Calculated properties

DFT-HSE06 predicts that InBPSb (P3m1) has a ΔEf of 0.08 eV atom⁻¹.